Simulation summary

Task: estimate the HISS result for a Si vacancy with added 3 H near the interface of SiO2 on 4H-SiC(11-20) (depth 2.3 Å in 4H-SiC, interface 1) (remark: one site in one model; the defect moves or rebonds away from this site; not checked against measurements).
Answer: energy required to remove 3 H as free atoms, with the charge staying at -1 12.42 eV